Computed values

[PBEsol on r2SCAN geometries] an extra Cu atom in amorphous GeSe, charge +1, Fermi level at mid-gap, mean over cells' lowest sites (remark: not checked against measurements; a learned potential made the glass): formation energy in the Cu-rich limit (bulk Cu reference) = -0.03 eV, solution energy relative to a free copper atom = -4.11 eV